| crystal | space group | system | functional | remark | result |
|---|---|---|---|---|---|
| Al₄CaMg | No. 216 | point defect Y_Ca, 1 of 8 replaced | AM05 | doubtful | density of electronic states g(E) within roughly 0.4 eV on either side of the Fermi level 0.554 states/eV per atom |
| 2H-niobium diselenide | - | point defect Cl_Se, 1 of 16 replaced | r2SCAN+D3(BJ) | doubtful: the cells may differ in a second way, such as a distortion that only some of them made, so their differences needn't come from the stated change | density of electronic states g(E) within roughly 0.4 eV on either side of the Fermi level 0.574 states/eV per atom |
| Fe₄MoPt | No. 216 | point defect Mn_Mo, 1 of 4 replaced | PBEsol | doubtful | substitution energy 1.5 eV |
| CsKO₄Pt₂ | No. 38 | (010) slab, film thickness 12.7 Å | HSE06 | - | computed band gap Eg 0.0 eV |
| C₆CrNb₄Zr | No. 10 | neutral point defect Vac_Nb (site 2 of 2), pure-element reservoirs, 24-atom supercell | MACE-MPA-0 (machine-learned potential) | not the ground state | defect formation energy 5.6 eV |
| CInZr₂ | No. 166 | neutral point defect Bᵢ, pure-element reservoirs, 52-atom supercell | HSE06 | doubtful: it includes the strain energy of another functional's geometry | defect formation energy 1.5 eV |
| S₂TeZn₃ | No. 186 | - | r2SCAN+D3(BJ)+SOC | doubtful: it includes the strain energy of another functional's geometry | heat of formation -0.8 eV atom⁻¹ |
| Pd2Al | Pnma | Au substituting for Al, 1 in 8 | LDA | doubtful: it includes the strain energy of another functional's geometry | substitution energy 2.5 eV |
| C₄Hf₇O₂S₂Zr | No. 6 | - | SevenNet-l3i5 (machine-learned potential) | - | bulk modulus 187 GPa |
| C₃Cr₂Hf₂ | No. 12 | (001) slab, film thickness 4.8 Å | PBEsol | - | ⟨dNN⟩ 1.995 Å; slab thickness between the outermost nuclei 2.989 Å; closest atom–atom distance 1.847 Å |
| AlGa₆InP₈ | No. 1 | neutral point defect Vac_P (site 4 of 8), pure-element reservoirs, 32-atom supercell | r2SCAN+D3(BJ)-ATM | - | defect formation energy 2.7 eV |
| AgInSe₃Sn | No. 63 | - | PBEsol | without LO-TO splitting | highest optical phonon frequency at Γ 208 cm-1 |